{"compound": "Nb6CN2", "system": "film, in (10-10) orientation,, film thickness ~9 Å, plane indexed on the ordered lattice, Ta replacing the outermost Nb atoms", "method": "PBEsol", "near-Fermi-level density of states (DOS, window half-width ≈ 0.2 eV) [states/eV per atom]": 0.666}
{"compound": "Nb2Pd9In", "space_group": "P4/mmm, tetragonal", "method": "BLYP", "near-Fermi-level density of states (DOS, window half-width ≈ 0.4 eV) [states/eV per atom]": 0.827}
{"compound": "CuAu5Sn4", "system": "film, in (110) orientation,, around 12 angstroms thick, outermost tin swapped out for indium", "method": "PBEsol", "near-Fermi-level density of states (DOS, window half-width ≈ 0.2 eV) [states/eV per atom]": 0.398}
{"compound": "Nb3Si2", "space_group": "P4/mbm, tetragonal", "system": "Fe_Nb center (4-fold site), with 16.7% iron", "method": "PBEsol", "near-Fermi-level density of states (DOS, window half-width ≈ 0.4 eV) [states/eV per atom]": 0.599, "spin polarization around the Fermi energy [%]": -13.68, "total spin magnetic moment of the cell [μB]": 1.467, "maximum local spin moment [μB]": 1.587}
{"compound": "lithium orthotantalate", "space_group": "C2/m, monoclinic", "system": "(010) surface plane, 4.6 Å slab", "method": "PBEsol", "conduction band minimum below the vacuum level [eV]": 4.92}
{"compound": "Tl4InI5", "system": "film, in (010) orientation,, around 10 angstroms thick, outermost indium swapped out for sodium", "method": "r²SCAN", "conduction band minimum below the vacuum level [eV]": 2.75}
{"compound": "V8Sn", "space_group": "I4/mmm, tetragonal", "system": "(101) surface plane, 11.5 Å slab", "method": "N12", "near-Fermi-level density of states (DOS, window half-width ≈ 0.2 eV) [states/eV per atom]": 1.227}
{"compound": "VMo4", "space_group": "C2/m", "method": "LDA", "near-Fermi-level density of states (DOS, window half-width ≈ 0.2 eV) [states/eV per atom]": 0.551}